DFT results

formula & space group & system & functional & excess volume of the cell with one added F atom over the pristine cell [Å^3] & ΔM$_{tot}$ of the cell on adding one F atom [μ_B] \\
\hline
andalusite-type Al$_2$GeO$_5$ & - & F at an interstitial site ($\mathrm{F_{i}}$) & r²SCAN & -0.3 & 1 \\
AlGd$_3$O$_6$ & Cmc2$_1$ & F at an interstitial site ($\mathrm{F_{i}}$) & r²SCAN & 5.2 & -1 \\
Ni13Pt2 & P-1 & interstitial F & r²SCAN & 6.6 & 0.69 \\
O$_9$Sr$_3$W$_2$ & C2/c & F at an interstitial site ($\mathrm{F_{i}}$) & r²SCAN & 25.8 & 1 \\
monoclinic Pt$_3$Si & - & F at an interstitial site ($\mathrm{F_{i}}$) & r²SCAN & 14.3 & 0.00 \\
Ba2Hf3O8 & C2/m & interstitial F & r²SCAN & 7.2 & 1 \\
LuAM (Lu$_4$Al$_2$O$_9$) & P2$_1$/c & F at an interstitial site ($\mathrm{F_{i}}$) & r²SCAN & 2.1 & 1 \\
anticotunnite magnesium silicide & - & F at an interstitial site ($\mathrm{F_{i}}$) & r²SCAN & 14.4 & 0.00 \\